{"compound": "tetragonal LaPdAuGe₂", "space_group": "I4̄m2", "method": "DFT (r2SCAN)", "mean atomic volume [Å^3/atom]": 20.1}
{"compound": "tetragonal Cs₃MnCl₆", "space_group": "I4/mmm", "method": "r²SCAN+U+rVV10", "mean atomic volume [Å^3/atom]": 34.8}
{"compound": "CaAlGe", "space_group": "P63/mmc", "method": "DFT (r2SCAN)", "mean atomic volume [Å^3/atom]": 22.5}
{"compound": "RuIr", "space_group": "P-6m2", "method": "DFT (r2SCAN)", "mean atomic volume [Å^3/atom]": 13.8}